DFT results

At the HSE level, Cu on the Co site in B1 Co6 Zr2 (Fm3̄m, #225) (1/24 substitution) (remark: doubtful: the cell isn't fully relaxed) shows a substitution energy E_sub of 0.08 eV.